Calculations on VTa8 in I4/mmm with HSE03 yield a density of states within about 0.2 eV of the Fermi level of 1.208 states/eV per atom.

With HSE06+D3(BJ), we obtain for TaMo2Se4Te2 in P3m1 a theoretical band gap of 0.00 eV.

With DFT-PBEsol, we obtain for Mg2MnN3 in P-1 (remark: doubtful) a formation energy of -0.61 eV/atom.

With rev-vdW-DF2, we obtain for BiAs2SbSe2Te4 in Pm a theoretical band gap of 0.20 eV.

With DFT-PBEsol, we obtain for HfGe in Immm a transverse speed of sound in a polycrystal of 2.234 km/s and an elastic Debye temperature of 280.3 K.

Calculations on InGaAlP3 in P3m1 with DFT (r2SCAN) yield an electron effective mass of 0.14 m_e.

Calculations on CsCl-type YPd with DFT (r2SCAN) yield a density of 7.563 g/cm³, a mean distance to the nearest neighbour of 3.031 Å, a lattice constant a of 3.500 Å and a shortest distance from Pd to another atom of 3.031 Å.

Calculations on Ca4Cd2As2BiSb in Cm with GLLB-SC yield a theoretical band gap of 1.06 eV.

With DFT (r2SCAN), we obtain for HfZrB4 in P6/mmm ((10-10) biaxial strain, ε = -3%) a lattice constant c of 6.822 Å, a density of 9.039 g/cm³, a mean distance to the nearest neighbour of 2.009 Å, a shortest distance from B to its first shell of neighbours of 1.779 Å, a longest distance from B to its first shell of neighbours of 1.847 Å and a strain normal to the (10-10) plane of 1.014 %.

Calculations on Mo3Rh2Cu3 in R32 with MACE-MPA-0 (machine-learned potential) yield an elastic constant C44 of 79.29 GPa, a Poisson's ratio (Hill average) of 0.355, a longitudinal speed of sound in a polycrystal of 5.649 km/s, a transverse speed of sound in a polycrystal of 2.679 km/s and an elastic Debye temperature of 370.0 K.

Calculations on CsReCl6 in R-3m (at a pressure of 1 GPa) with MACE-MPA-0 (machine-learned potential) yield a volume of 30.1 Å³/atom.

Calculations on Fe5Co5PtNi in Imm2 with MACE-MPA-0 (machine-learned potential) yield a bulk modulus of 200 GPa.